WSSe (P-6m2) was studied in r2SCAN (remark: doubtful: it includes the strain energy of another functional's geometry), where its heat of formation equals -0.75 eV per atom.
Within PET-OMat-S (machine-learned potential), ordered Ge1.5Si1.5C (P3m1) is found to have a heat of formation of 0.44 eV per atom.
MnI2 (C2/m) was studied in LDA (remark: doubtful: it includes the strain energy of another functional's geometry), where its heat of formation equals -0.50 eV per atom. Experimentally, MnI2 (P-3m1) has a formation enthalpy of -0.838 eV/atom (298 K).
AlSb was studied in PBEsol, where its heat of formation equals -0.12 eV per atom. Experimentally, it has a formation enthalpy of -50.4 kJ/mol (298 K).
Within PET-MAD-S 1.6 (machine-learned potential), ordered Sc0.5In0.5N (P4/mmm) is found to have a heat of formation of -1.05 eV per atom.
V4NbSi3 (I4/mcm) was studied in PBEsol, where its heat of formation equals -0.57 eV per atom.
HgZnSSe (P4/mmm) was studied in PET-OMat-S (machine-learned potential), where its heat of formation equals -0.16 eV per atom.
AuPb2Ga2 (Aea2) was studied in PBE, where its heat of formation equals -0.05 eV per atom.